Relaxed structures from a DFT study of K on Y's site in YAl3N4 (Cm)

They can include metastable forms and reference structures, such as a clean host or a free molecule. Learned potentials proposed many of the starting structures, and made any amorphous part.

A periodic cell (Al27KN36Y8, charge +4), relaxed in HSE06:
72
Lattice="0 -9.8123 0 9.1326 0 5.0285 -8.6343 -4.9061 5.0669" pbc="T T T"
Y 0.022 -6.736 0.134
Y -0.037 -2.892 0.166
N -0.532 -10.179 0.955
N 0.184 -4.843 1.126
N 0.033 -8.798 1.163
Al 1.882 -4.965 1.915
Al 1.851 -8.392 2.05
Al -1.341 -4.873 2.202
Al -1.566 -11.108 2.289
Al -1.388 -8.297 2.375
Al 2.682 -1.622 2.356
N -1.058 -3.037 2.929
N -1.093 -6.553 3.14
N 4.596 -1.692 3.343
N 4.835 -8.214 3.507
N 4.66 -5.003 3.515
N -1.253 -9.779 3.585
Al 0.62 -3.173 3.709
N 1.333 -4.884 3.78
N 1.33 -8.207 3.892
N 1.512 -1.563 3.857
N 7.153 -0.027 3.946
N -4.756 -9.791 3.988
N 7.191 -3.342 4.018
N -4.345 -13.045 4.111
N -4.459 -6.508 4.112
N 7.236 -6.54 4.091
Al 0.485 -6.535 4.158
K -7.09 -4.86 4.197
Al -5.494 -11.507 4.528
Al 0.432 -9.818 4.514
Al -5.514 -8.114 4.541
Al 6.303 -4.949 4.544
Al 6.369 -1.701 4.495
Al 6.371 -8.156 4.589
N 8.283 -0.756 4.666
Y 3.271 -8.124 5.005
Y -2.354 -6.732 4.995
Y -2.16 -3.155 4.978
Y -2.845 -9.879 5.088
Al -4.495 -4.856 5.067
Y 3.129 -4.868 5.114
Y 3.413 -11.418 5.217
N -2.687 -4.917 6.165
N -2.59 -11.5 6.431
N 3.206 -9.702 6.42
N -2.558 -8.275 6.426
N -0.028 -6.58 6.444
N -5.9 -11.572 6.498
N 5.8 -11.394 6.452
N -5.77 -8.199 6.53
N 3.221 -6.514 6.505
N 5.93 -4.889 6.527
N 0.128 -9.863 6.604
N 5.944 -8.169 6.558
N -5.573 -4.888 6.621
N 3.215 -3.286 6.577
N -0.076 -13.082 6.69
Al -0.907 -4.929 7.142
Al 1.608 -12.61 7.221
Al 4.91 -9.719 7.179
Al -0.921 -8.324 7.242
Al 1.636 -6.989 7.217
Al 5.013 -6.5 7.227
Al 5.022 -3.292 7.24
Al -0.962 -11.411 7.306
Al -4.054 -11.532 7.539
Al -3.969 -8.324 7.558
Al -3.854 -4.87 7.617
Al 1.838 -9.788 7.67
N 1.964 -11.463 8.587
N 1.911 -8.114 8.626

A periodic cell (Al27KN36Y8, charge +3, net moment 1 μB), relaxed in HSE06 with forces of up to 0.10 eV/Å left:
72
Lattice="0 -9.8123 0 9.1326 0 5.0285 -8.6343 -4.9061 5.0669" pbc="T T T"
Y 0.064 -6.727 0.172
Y 0.066 -3.08 0.174
K -0.23 -9.809 0.348
N 0.109 -4.905 1.26
Al 2.283 -8.18 1.943
Al 2.284 -1.632 1.945
Al 1.868 -4.905 2.019
N 0.427 -8.083 2.112
N 0.428 -1.728 2.112
Al -1.431 -4.91 2.408
Al -1.461 -11.485 2.601
Al -1.461 -8.147 2.602
N 4.776 -4.908 3.45
N -1.388 -9.817 3.493
N 1.041 -8.143 3.548
N 4.538 -8.133 3.484
N -1.343 -6.479 3.494
N -1.342 -3.343 3.493
N 1.04 -1.667 3.547
N 4.536 -1.685 3.484
N -4.668 -9.811 3.849
N -4.651 -6.548 3.913
N 1.316 -4.906 3.88
N -4.649 -3.263 3.913
Al -5.571 -4.906 4.349
Al -5.524 -11.434 4.375
Al 0.22 -9.812 4.395
Al -5.526 -8.19 4.374
Al 0.301 -6.425 4.413
Al 0.303 -3.387 4.412
Al 6.236 -8.103 4.46
Al 6.415 -4.905 4.47
Al 6.235 -1.709 4.461
Y 2.907 -11.46 5.016
Y 2.908 -8.164 5.014
Y 3.26 -4.904 5.048
Y -2.849 -9.809 5.132
Y -2.792 -13.129 5.153
Y -2.795 -6.487 5.152
N 3.335 -9.812 6.293
N 3.351 -6.598 6.346
N 3.352 -3.214 6.349
N -2.51 -11.467 6.429
N -5.711 -11.4 6.43
N 0.192 -9.812 6.396
N -5.712 -8.224 6.43
N -2.511 -8.151 6.429
N 0.182 -6.558 6.423
N -5.579 -4.907 6.438
N 0.184 -3.253 6.424
N 6.103 -8.173 6.464
N 5.994 -4.907 6.451
N 6.105 -1.64 6.463
N -2.446 -4.903 6.587
Al 5.06 -9.812 7.039
Al -0.786 -11.466 7.139
Al -0.787 -8.155 7.139
Al 5.06 -6.551 7.091
Al -0.659 -4.906 7.134
Al 5.061 -3.262 7.091
Al -3.985 -11.408 7.542
Al 1.896 -9.816 7.539
Al -3.986 -8.221 7.542
Al 1.889 -6.529 7.522
Al 1.89 -3.291 7.523
Al -3.942 -4.909 7.646
N 1.92 -11.454 8.526
N 1.917 -8.179 8.526
N 1.904 -4.911 8.481
N -1.645 -4.906 8.873
N -1.334 -11.484 9.044
N -1.333 -8.139 9.044

A periodic cell (Al27KN36Y8, charge +1, net moment 1 μB), relaxed in HSE06 with forces of up to 0.13 eV/Å left:
72
Lattice="0 -9.8123 0 9.1326 0 5.0285 -8.6343 -4.9061 5.0669" pbc="T T T"
K -0.124 -9.685 0.22
Y 0.084 -6.769 0.211
N 0.121 -4.983 1.297
N 0.112 -1.769 1.504
Al 2.239 -8.25 1.924
Al 1.931 -1.611 2.048
Al 1.853 -4.916 2.059
N 0.4 -8.051 2.162
Al -1.392 -4.895 2.43
Al -1.469 -11.441 2.478
Al -1.442 -8.149 2.656
N 4.74 -4.915 3.445
N -1.214 -3.256 3.411
N 4.756 -1.696 3.448
N -1.323 -9.85 3.497
N 4.621 -8.148 3.524
N -1.37 -6.458 3.533
N 1.033 -8.127 3.578
N -4.654 -9.807 3.917
N 6.936 -9.791 3.853
N -4.722 -6.549 3.878
N 1.283 -4.888 3.918
N -4.656 -3.276 3.947
N 1.322 -1.611 3.928
N 7.308 -6.562 4.036
Al -5.523 -11.443 4.411
Al 0.299 -9.918 4.444
Al -5.551 -8.181 4.41
Al -5.658 -4.923 4.388
Al 0.411 -3.24 4.447
Al 0.27 -6.404 4.461
Al 6.369 -4.918 4.476
Al 6.349 -1.702 4.51
Al 6.292 -8.11 4.558
Y 3.244 -11.424 5.02
Y 2.928 -8.173 4.958
Y 3.22 -4.883 5.043
Y -2.72 -13.082 5.053
Y -2.792 -9.842 5.129
Y -2.899 -6.503 5.121
N 3.342 -9.748 6.328
N 3.357 -6.6 6.282
N -5.929 -4.977 6.308
N -2.555 -8.173 6.393
N 0.155 -6.567 6.445
N -2.415 -4.876 6.357
N 3.341 -3.229 6.371
N -2.524 -11.487 6.458
N -5.732 -11.438 6.462
N 0.127 -9.805 6.457
N -5.817 -8.198 6.497
N 6.105 -8.158 6.541
N 5.998 -4.893 6.479
N 0.141 -3.236 6.472
N 5.995 -1.629 6.495
Al 5.041 -9.781 7.098
Al -0.837 -8.165 7.102
Al 5.035 -6.542 7.093
Al -0.723 -4.889 7.14
Al 5.026 -3.272 7.125
Al -0.81 -11.469 7.182
Al 1.874 -9.826 7.491
Al -4.021 -8.2 7.527
Al 1.894 -6.529 7.471
Al 1.852 -3.271 7.483
Al -4 -11.444 7.551
Al -3.386 -4.903 7.879
N 1.974 -8.184 8.435
N 1.906 -4.906 8.367
N 1.923 -11.439 8.542
N -1.375 -8.192 9.003
Y 0.54 -8.212 10.055

A periodic cell (Al27KN36Y8), relaxed in HSE06:
72
Lattice="0 -9.8123 0 9.1326 0 5.0285 -8.6343 -4.9061 5.0669" pbc="T T T"
N 0.124 -4.894 1.276
N 0.137 -1.654 1.377
N 0.171 -8.008 1.564
Al 1.828 -4.877 2.044
Al 1.953 -8.176 2.122
Al 1.809 -1.6 2.055
Al -1.339 -4.887 2.42
Al -1.326 -1.631 2.431
Al -1.426 -8.185 2.493
N -1.252 -9.804 3.447
N 4.644 -8.149 3.409
N -1.233 -6.533 3.423
N 4.702 -4.891 3.415
N -1.255 -3.279 3.446
N 4.674 -1.64 3.416
N -4.635 -9.805 3.948
N 1.266 -4.89 3.915
N 1.261 -11.423 3.958
N 1.298 -8.163 3.973
N -4.625 -6.528 3.959
N -4.644 -3.257 3.951
Al 6.238 -8.102 4.425
Al 0.396 -6.532 4.44
Al -5.591 -4.897 4.444
Al 6.318 -4.887 4.442
Al 0.378 -3.25 4.432
Al -5.529 -11.438 4.45
Al 0.378 -9.799 4.459
Al -5.526 -8.162 4.452
Al 6.263 -1.692 4.452
Y 3.179 -11.439 5.022
K 8.949 -9.621 5.016
Y 3.194 -4.898 5.018
Y -2.737 -13.084 5.056
Y -2.731 -9.806 5.058
Y 3.199 -8.175 5.067
Y -2.713 -6.51 5.056
N 3.366 -3.256 6.344
N -2.576 -11.448 6.39
N 3.352 -9.824 6.378
N -2.58 -8.153 6.377
N 3.371 -6.528 6.356
N -2.55 -4.892 6.441
N -5.818 -11.426 6.504
N 0.087 -9.801 6.504
N -5.824 -8.164 6.496
N 6.021 -8.177 6.46
N 0.101 -6.536 6.469
N -5.799 -4.884 6.53
N 6.025 -4.895 6.477
N 0.107 -3.254 6.48
N 6.021 -1.628 6.468
Al -0.862 -11.443 7.113
Al 5.051 -9.827 7.11
Al -0.869 -8.164 7.121
Al 5.055 -6.511 7.117
Al -0.786 -4.895 7.057
Al 5.055 -3.264 7.109
Al -4.066 -11.417 7.488
Al 1.87 -9.804 7.488
Al -4.074 -8.169 7.481
Al 1.889 -6.513 7.489
Al -4.069 -4.905 7.508
Al 1.894 -3.285 7.479
N 2.006 -8.167 8.445
N 2.013 -4.9 8.395
N 1.987 -11.445 8.463
N -1.65 -4.896 8.831
N -1.432 -11.445 8.996
N -1.431 -8.164 8.991
Y 0.503 -11.444 10.06
Y 0.518 -8.079 10.073

A periodic cell (Al27KN36Y8, charge -2), relaxed in HSE06:
72
Lattice="0 -9.8123 0 9.1326 0 5.0285 -8.6343 -4.9061 5.0669" pbc="T T T"
N 0.13 -4.906 1.302
N 0.183 -8.048 1.457
N 0.184 -1.764 1.456
Al 1.857 -8.189 2.088
Al 1.828 -4.904 2.059
Al 1.857 -1.619 2.087
Al -1.301 -8.175 2.454
Al -1.314 -4.908 2.453
Al -1.3 -1.64 2.453
N 4.677 -8.145 3.411
N 4.708 -4.908 3.44
N 4.677 -1.67 3.412
N -1.212 -9.814 3.465
N -1.23 -6.526 3.468
N -1.23 -3.289 3.468
N 1.283 -4.903 3.945
N 1.295 -11.438 4.01
N -4.62 -9.809 3.966
N 1.296 -8.178 4.01
N -4.629 -6.552 3.954
N -4.629 -3.254 3.955
Al 6.307 -8.187 4.426
Al 6.307 -1.621 4.427
Al -5.519 -11.444 4.471
Al 0.402 -9.809 4.486
Al -5.519 -8.176 4.47
Al 0.39 -6.545 4.472
Al -5.557 -4.904 4.46
Al 6.333 -4.904 4.46
Al 0.391 -3.262 4.471
Y -2.724 -13.067 5.046
Y 3.224 -11.431 5.036
Y 3.225 -8.193 5.036
Y -2.725 -6.558 5.046
Y 3.209 -4.905 5.041
Y -8.615 -11.505 5.068
Y -2.703 -9.813 5.058
Y -8.615 -8.12 5.068
N 3.385 -6.562 6.344
N -2.579 -4.907 6.329
N 3.386 -3.25 6.345
N -2.561 -11.438 6.405
N 3.375 -9.812 6.395
N -2.561 -8.187 6.405
N -5.797 -11.428 6.51
N 0.102 -9.81 6.535
N -5.796 -8.193 6.509
N 6.034 -8.177 6.504
N 0.097 -6.541 6.512
N -5.773 -4.905 6.548
N 6.03 -4.905 6.502
N 0.098 -3.268 6.512
N 6.035 -1.632 6.504
Al -0.857 -11.451 7.15
Al 5.084 -9.811 7.124
Al -0.858 -8.17 7.15
Al 5.071 -6.548 7.117
Al -0.892 -4.905 7.144
Al 5.072 -3.261 7.118
Al -4.055 -11.434 7.501
Al 1.887 -9.813 7.503
Al -4.055 -8.193 7.502
Al 1.904 -6.525 7.487
Al -3.986 -4.908 7.53
Al 1.905 -3.289 7.487
N 2.111 -4.907 8.346
N 2.017 -11.452 8.466
N 2.017 -8.175 8.466
N -1.653 -4.903 8.881
N -1.429 -11.449 9.014
N -1.43 -8.17 9.014
K 0.44 -4.905 10.043

A periodic cell (Al27KN36Y8, charge -1, net moment 1 μB), relaxed in HSE06:
72
Lattice="0 -9.8123 0 9.1326 0 5.0285 -8.6343 -4.9061 5.0669" pbc="T T T"
K -0.044 -0.192 0.031
N 0.139 -4.904 1.268
N 0.162 -8.128 1.406
N 0.197 -1.81 1.605
Al 1.838 -4.914 2.049
Al 1.836 -8.193 2.075
Al 1.985 -1.617 2.146
Al -1.311 -8.168 2.437
Al -1.316 -4.91 2.424
Al -1.414 -11.417 2.5
N 4.688 -8.147 3.412
N -1.223 -6.516 3.443
N 4.711 -4.907 3.427
N -1.197 -3.262 3.419
N 4.662 -1.654 3.404
N -1.226 -9.804 3.467
N 1.282 -4.898 3.926
N 1.327 -11.437 4.004
N -4.629 -9.795 3.967
N 1.286 -8.175 3.986
N -4.638 -6.538 3.951
N -4.616 -3.251 3.959
Al 6.322 -8.184 4.427
Al 6.331 -4.906 4.448
Al 6.3 -1.605 4.4
Al -5.519 -11.439 4.464
Al 0.403 -9.803 4.481
Al -5.522 -8.163 4.462
Al 0.39 -6.537 4.46
Al -5.561 -4.891 4.451
Al 0.412 -3.258 4.469
Y 3.217 -8.173 5.023
Y -2.722 -6.548 5.031
Y 3.208 -4.895 5.026
Y -2.695 -3.258 5.033
Y 3.243 -11.421 5.071
Y -2.718 -9.798 5.068
N 3.372 -6.542 6.344
N -2.571 -4.902 6.329
N -2.567 -11.444 6.388
N 3.366 -9.78 6.395
N -2.561 -8.167 6.4
N 3.378 -3.258 6.356
N -5.81 -11.435 6.504
N 0.1 -9.801 6.518
N -5.799 -8.184 6.514
N 6.029 -8.164 6.501
N 0.1 -6.531 6.498
N -5.784 -4.908 6.541
N 6.033 -4.896 6.493
N 0.095 -3.259 6.487
N 6.025 -1.614 6.498
Al -0.861 -11.444 7.137
Al 5.067 -9.775 7.127
Al -0.853 -8.155 7.129
Al 5.063 -6.537 7.111
Al -0.878 -4.895 7.144
Al 5.063 -3.269 7.119
Al -4.055 -11.442 7.494
Al 1.879 -9.803 7.497
Al -4.044 -8.19 7.502
Al 1.893 -6.504 7.48
Al -3.984 -4.891 7.519
Al 1.889 -3.285 7.49
N 2.067 -4.892 8.38
N 2.015 -11.44 8.455
N 1.993 -8.159 8.475
N -1.6 -4.896 8.898
N -1.424 -11.44 9.001
N -1.426 -8.158 9.006
Y 0.519 -11.546 10.078
Y 0.5 -8.151 10.069

A periodic cell (Al27KN36Y8, charge +2, net moment 2 μB), relaxed in HSE06 with forces of up to 0.64 eV/Å left:
72
Lattice="0 -9.8123 0 9.1326 0 5.0285 -8.6343 -4.9061 5.0669" pbc="T T T"
Y -0.02 -6.872 0.209
Y -0.02 -2.934 0.204
N -0.562 -10.441 0.974
N -0.567 -9.183 0.974
N 0.162 -4.903 1.082
Al 1.839 -4.904 1.978
Al -1.316 -4.906 2.247
Al -1.639 -11.286 2.406
Al -1.642 -8.342 2.405
Al 2.69 -8.208 2.454
Al 2.689 -1.605 2.453
N -1.068 -6.675 3.037
N -1.066 -3.139 3.043
N 4.491 -8.081 3.458
N 4.492 -1.737 3.458
N -1.32 -9.813 3.568
N 4.718 -4.909 3.574
N 1.286 -4.907 3.826
N 1.428 -8.245 3.86
N 1.426 -1.565 3.858
N -4.796 -9.811 4.033
N 7.239 -6.582 4.04
N 7.238 -3.23 4.038
N -4.41 -13.065 4.134
N -4.411 -6.559 4.133
Al 0.498 -6.627 4.201
Al 0.502 -3.186 4.2
Al 0.433 -9.811 4.447
Al -5.547 -11.527 4.531
Al 6.242 -8.169 4.472
Al -5.546 -8.097 4.531
Al 6.241 -1.643 4.472
Al 6.361 -4.906 4.559
K -7.03 -4.894 4.846
Y -2.235 -12.93 5.038
Y -2.236 -6.701 5.035
Y -2.892 -9.817 5.135
Al -4.417 -4.906 5.112
Y 3.139 -4.902 5.13
Y 3.206 -11.471 5.286
Y 3.211 -8.164 5.289
N -2.729 -4.911 6.067
N -0.075 -12.874 6.166
N -0.077 -6.753 6.165
N -5.799 -11.458 6.543
N -2.584 -11.412 6.48
N 5.802 -11.42 6.513
N -5.798 -8.166 6.542
N -2.588 -8.22 6.477
N 5.799 -8.203 6.513
N 5.979 -4.906 6.545
N 0.119 -9.813 6.597
N 3.177 -9.817 6.559
N 3.259 -6.486 6.561
N 3.26 -3.328 6.566
N -5.416 -4.906 6.731
Al -0.872 -11.364 7.182
Al 4.87 -9.813 7.23
Al -0.874 -8.263 7.18
Al -0.697 -4.909 7.173
Al 4.987 -6.483 7.258
Al 4.989 -3.329 7.259
Al 1.575 -6.558 7.36
Al 1.574 -3.262 7.36
Al -3.998 -11.351 7.592
Al -4 -8.279 7.592
Al 1.755 -9.816 7.729
Al -3.624 -4.908 7.717
N 0.999 -4.911 7.835
N 1.863 -11.581 8.615
N 1.863 -8.052 8.613
N -1.964 -4.906 8.706

A periodic cell (Al27KN36Y8, charge +4), relaxed in DD-RSH-CAM with forces of up to 0.14 eV/Å left:
72
Lattice="0 -9.8123 0 9.1326 0 5.0285 -8.6343 -4.9061 5.0669" pbc="T T T"
Y 0.017 -6.732 0.128
Y -0.056 -2.899 0.146
N -0.562 -10.165 0.961
N 0.183 -4.839 1.131
N 0.017 -8.795 1.158
Al 1.892 -4.968 1.897
Al 1.856 -8.396 2.04
Al -1.348 -4.874 2.198
Al -1.57 -11.108 2.286
Al -1.398 -8.302 2.368
Al 2.7 -1.619 2.354
N -1.061 -3.039 2.923
N -1.098 -6.555 3.133
N 4.579 -1.689 3.336
N 4.839 -8.213 3.512
N 4.661 -5.003 3.515
N -1.253 -9.781 3.581
Al 0.636 -3.169 3.635
N 1.338 -4.88 3.756
N 1.515 -1.563 3.841
N 1.328 -8.205 3.875
N -4.747 -9.787 3.988
N 7.173 -3.34 4.016
N 7.144 -0.033 3.962
N -4.333 -13.045 4.115
N -4.448 -6.506 4.107
Al 0.491 -6.53 4.105
N 7.224 -6.533 4.097
K -7.108 -4.885 4.225
Al -5.486 -11.504 4.526
Al 0.429 -9.817 4.495
Al -5.506 -8.112 4.541
Al 6.293 -4.946 4.549
Al 6.363 -1.698 4.507
Al 6.372 -8.157 4.594
N 8.258 -0.755 4.69
Y 3.266 -8.135 5
Y -2.345 -6.72 5.006
Y -2.147 -3.158 4.992
Y -2.831 -9.873 5.093
Al -4.495 -4.857 5.062
Y 3.124 -4.871 5.106
Y 3.404 -11.42 5.217
N -2.684 -4.912 6.174
N -2.581 -11.501 6.437
N 3.205 -9.707 6.422
N -2.557 -8.269 6.426
N -5.9 -11.572 6.488
N 5.795 -11.395 6.458
N -5.767 -8.196 6.528
N -0.03 -6.581 6.485
N 3.22 -6.522 6.493
N 5.926 -4.886 6.531
N 0.131 -9.86 6.612
N 5.936 -8.171 6.559
N -5.564 -4.886 6.619
N 3.217 -3.288 6.574
N -0.069 -13.084 6.759
Al 1.621 -12.615 7.239
Al 4.907 -9.721 7.18
Al -0.923 -8.321 7.243
Al 1.643 -6.994 7.216
Al 5.009 -6.499 7.221
Al -0.9 -4.928 7.168
Al 5.02 -3.291 7.245
Al -0.958 -11.415 7.317
Al -4.037 -11.534 7.547
Al -3.853 -14.675 7.616
Al -3.959 -8.325 7.562
Al 1.838 -9.792 7.67
N 1.977 -11.459 8.59
N 1.922 -8.116 8.622

A periodic cell (Al27KN36Y8, charge +3, net moment 1 μB), relaxed in DD-RSH-CAM with forces of up to 0.12 eV/Å left:
72
Lattice="0 -9.8123 0 9.1326 0 5.0285 -8.6343 -4.9061 5.0669" pbc="T T T"
Y 0.066 -6.722 0.168
Y 0.067 -3.085 0.171
K -0.219 -9.809 0.346
N 0.109 -4.905 1.263
Al 2.274 -8.181 1.944
Al 2.275 -1.631 1.946
Al 1.865 -4.905 2.023
N 0.426 -8.085 2.113
N 0.426 -1.725 2.113
Al -1.43 -4.91 2.411
Al -1.455 -11.484 2.604
Al -1.455 -8.148 2.604
N 4.773 -4.908 3.45
N -1.386 -9.817 3.495
N 4.551 -8.137 3.483
N -1.34 -6.479 3.493
N -1.339 -3.342 3.492
N 1.041 -1.667 3.55
N 4.549 -1.681 3.483
N 1.042 -8.144 3.55
N -4.668 -9.81 3.855
N -4.652 -6.549 3.913
N 1.313 -4.906 3.882
N -4.65 -3.262 3.914
Al -5.568 -4.906 4.348
Al -5.524 -11.434 4.375
Al 0.22 -9.812 4.39
Al -5.526 -8.19 4.374
Al 0.3 -6.426 4.409
Al 0.302 -3.386 4.408
Al 6.239 -8.1 4.465
Al 6.409 -4.905 4.469
Al 6.238 -1.712 4.465
Y 2.921 -11.459 5.015
Y 2.922 -8.166 5.013
Y 3.257 -4.903 5.049
Y -2.791 -13.127 5.148
Y -2.846 -9.809 5.132
Y -2.793 -6.491 5.148
N 3.336 -9.813 6.294
N 3.35 -6.598 6.344
N 3.35 -3.213 6.346
N -2.515 -11.466 6.428
N -5.716 -11.404 6.436
N 0.188 -9.812 6.397
N -5.717 -8.22 6.435
N -2.516 -8.152 6.429
N 0.177 -6.557 6.425
N -5.588 -4.907 6.443
N 0.179 -3.254 6.426
N 6.103 -8.172 6.47
N 5.993 -4.906 6.455
N 6.104 -1.64 6.47
N -2.454 -4.903 6.573
Al 5.057 -9.812 7.046
Al -0.794 -11.468 7.136
Al -0.795 -8.154 7.136
Al 5.055 -6.549 7.092
Al -0.676 -4.906 7.122
Al 5.056 -3.263 7.093
Al -3.983 -11.409 7.543
Al 1.898 -9.815 7.537
Al -3.984 -8.219 7.544
Al 1.89 -6.529 7.519
Al 1.89 -3.291 7.52
Al -3.941 -4.908 7.635
N 1.925 -11.454 8.525
N 1.922 -8.179 8.525
N 1.915 -4.911 8.473
N -1.635 -4.906 8.883
N -1.335 -11.482 9.044
N -1.334 -8.141 9.045

A periodic cell (Al27KN36Y8, charge +1, net moment 1 μB), relaxed in DD-RSH-CAM with forces of up to 0.12 eV/Å left:
72
Lattice="0 -9.8123 0 9.1326 0 5.0285 -8.6343 -4.9061 5.0669" pbc="T T T"
K -0.117 -9.687 0.214
Y 0.084 -6.76 0.209
N 0.119 -4.975 1.298
N 0.107 -1.77 1.5
Al 2.226 -8.249 1.92
Al 1.925 -1.607 2.046
Al 1.849 -4.912 2.062
N 0.397 -8.052 2.162
Al -1.39 -4.893 2.435
Al -1.469 -11.447 2.485
Al -1.436 -8.151 2.658
N 4.741 -4.915 3.446
N -1.219 -3.258 3.42
N -1.321 -9.853 3.497
N 4.635 -8.147 3.526
N -1.365 -6.459 3.532
N 4.762 -1.695 3.454
N 1.033 -8.127 3.578
N -4.654 -9.807 3.919
N 6.936 -9.792 3.854
N -4.719 -6.548 3.881
N 1.282 -4.888 3.919
N -4.658 -3.275 3.946
N 1.319 -1.611 3.926
N 7.308 -6.561 4.036
Al -5.524 -11.442 4.41
Al 0.298 -9.919 4.44
Al -5.55 -8.18 4.407
Al -5.659 -4.924 4.387
Al 0.406 -3.24 4.444
Al 0.271 -6.405 4.456
Al 6.366 -4.918 4.475
Al 6.349 -1.703 4.512
Al 6.299 -8.111 4.56
Y 3.241 -11.427 5.019
Y 2.943 -8.175 4.955
Y 3.219 -4.884 5.043
Y -2.727 -13.084 5.059
Y -2.791 -9.841 5.127
Y -2.892 -6.504 5.119
N 3.344 -9.751 6.326
N 3.358 -6.601 6.28
N -5.948 -4.972 6.302
N -2.558 -8.173 6.392
N 0.153 -6.566 6.445
N -2.419 -4.879 6.361
N 3.34 -3.23 6.367
N -2.527 -11.484 6.456
N -5.735 -11.44 6.467
N 0.125 -9.804 6.459
N -5.82 -8.194 6.503
N 6.106 -8.159 6.546
N 5.997 -4.893 6.484
N 0.14 -3.238 6.477
N 5.996 -1.632 6.5
Al 5.039 -9.783 7.101
Al -0.842 -8.165 7.099
Al 5.032 -6.542 7.095
Al -0.729 -4.889 7.135
Al 5.021 -3.273 7.125
Al -0.816 -11.471 7.18
Al 1.879 -9.826 7.488
Al -4.015 -8.197 7.531
Al 1.896 -6.53 7.467
Al 1.855 -3.273 7.481
Al -3.996 -11.444 7.552
Al -3.374 -4.905 7.887
N 1.979 -8.185 8.434
N 1.917 -4.907 8.358
N 1.928 -11.438 8.541
N -1.376 -8.192 9.003
Y 0.538 -8.21 10.047

A periodic cell (Al27KN36Y8), relaxed in DD-RSH-CAM:
72
Lattice="0 -9.8123 0 9.1326 0 5.0285 -8.6343 -4.9061 5.0669" pbc="T T T"
N 0.124 -4.899 1.276
N 0.136 -1.658 1.377
N 0.169 -8.01 1.554
Al 1.824 -4.878 2.046
Al 1.948 -8.176 2.125
Al 1.804 -1.601 2.056
Al -1.335 -4.889 2.422
Al -1.32 -1.631 2.432
Al -1.421 -8.183 2.495
N -1.247 -9.802 3.446
N 4.653 -8.152 3.411
N -1.229 -6.534 3.424
N 4.704 -4.891 3.418
N -1.25 -3.28 3.446
N 4.681 -1.638 3.416
N -4.635 -9.805 3.948
N 1.266 -4.89 3.917
N -4.645 -3.255 3.95
N 1.26 -11.423 3.96
N 1.3 -8.163 3.976
N -4.627 -6.529 3.958
Al -5.529 -11.438 4.448
Al 6.239 -8.098 4.428
Al 0.395 -6.533 4.439
Al -5.59 -4.896 4.44
Al 6.316 -4.886 4.441
Al 0.377 -3.25 4.43
Al 0.379 -9.798 4.457
Al -5.527 -8.163 4.45
Al 6.261 -1.696 4.454
Y 3.18 -11.437 5.019
K 8.954 -9.625 5.009
Y 3.194 -4.898 5.019
Y -2.737 -13.082 5.051
Y -2.729 -9.806 5.056
Y 3.201 -8.175 5.065
Y -2.714 -6.514 5.053
N 3.364 -3.254 6.34
N -2.578 -11.446 6.388
N 3.351 -9.823 6.376
N -2.582 -8.156 6.377
N 3.37 -6.529 6.354
N -2.557 -4.892 6.428
N -5.819 -11.428 6.51
N 0.084 -9.8 6.509
N -5.825 -8.165 6.501
N 6.02 -8.176 6.466
N 0.097 -6.534 6.474
N -5.803 -4.883 6.537
N 6.022 -4.895 6.482
N 0.102 -3.256 6.485
N 6.019 -1.628 6.473
Al -0.799 -4.895 7.049
Al -0.868 -11.443 7.112
Al 5.047 -9.827 7.11
Al -0.874 -8.163 7.123
Al 5.049 -6.51 7.118
Al 5.049 -3.263 7.109
Al -4.061 -11.418 7.49
Al 1.875 -9.802 7.489
Al -4.07 -8.169 7.482
Al 1.893 -6.512 7.49
Al -4.066 -4.905 7.502
Al 1.898 -3.285 7.478
N 2.008 -8.166 8.448
N 2.022 -4.898 8.39
N 1.991 -11.444 8.462
N -1.647 -4.896 8.84
N -1.432 -11.444 8.996
N -1.431 -8.164 8.993
Y 0.504 -11.441 10.052
Y 0.518 -8.081 10.076

A periodic cell (Al27KN36Y8, charge -2), relaxed in DD-RSH-CAM:
72
Lattice="0 -9.8123 0 9.1326 0 5.0285 -8.6343 -4.9061 5.0669" pbc="T T T"
N 0.13 -4.906 1.302
N 0.181 -8.045 1.457
N 0.182 -1.767 1.456
Al 1.851 -8.189 2.087
Al 1.826 -4.904 2.059
Al 1.851 -1.62 2.086
Al -1.296 -8.175 2.456
Al -1.31 -4.908 2.455
Al -1.296 -1.64 2.455
N 4.679 -8.145 3.412
N 4.711 -4.908 3.44
N 4.679 -1.67 3.413
N -1.208 -9.814 3.467
N -1.227 -6.525 3.471
N -1.227 -3.29 3.47
N 1.284 -4.903 3.946
N 1.295 -11.438 4.01
N -4.619 -9.809 3.965
N 1.296 -8.178 4.01
N -4.628 -6.553 3.954
N -4.628 -3.253 3.954
Al 6.306 -8.188 4.422
Al 6.307 -1.62 4.422
Al -5.518 -11.444 4.468
Al 0.403 -9.809 4.485
Al -5.518 -8.176 4.468
Al 0.39 -6.545 4.47
Al -5.555 -4.904 4.455
Al 6.333 -4.904 4.457
Al 0.391 -3.262 4.469
Y -2.724 -13.067 5.045
Y 3.224 -11.432 5.035
Y 3.224 -8.194 5.035
Y -2.724 -6.558 5.045
Y 3.211 -4.905 5.04
Y -8.616 -11.505 5.069
Y -2.703 -9.813 5.056
Y -8.616 -8.12 5.069
N 3.384 -6.563 6.342
N -2.582 -4.907 6.327
N 3.385 -3.249 6.343
N -2.563 -11.439 6.403
N 3.374 -9.812 6.393
N -2.563 -8.187 6.402
N -5.798 -11.428 6.514
N 0.101 -9.81 6.54
N -5.797 -8.193 6.513
N 6.032 -8.178 6.508
N 0.095 -6.541 6.516
N 6.029 -4.905 6.506
N 0.096 -3.268 6.516
N 6.033 -1.631 6.508
N -5.776 -4.905 6.553
Al -0.862 -11.451 7.149
Al 5.079 -9.811 7.124
Al -0.863 -8.17 7.149
Al 5.067 -6.549 7.116
Al -0.899 -4.905 7.144
Al 5.068 -3.26 7.117
Al -4.052 -11.435 7.502
Al 1.892 -9.813 7.505
Al -4.052 -8.193 7.503
Al 1.91 -6.525 7.488
Al -3.984 -4.908 7.53
Al 1.91 -3.29 7.488
N 2.119 -4.907 8.342
N 2.02 -11.452 8.469
N 2.02 -8.175 8.468
N -1.656 -4.903 8.879
N -1.43 -11.449 9.013
N -1.431 -8.17 9.013
K 0.442 -4.905 10.038
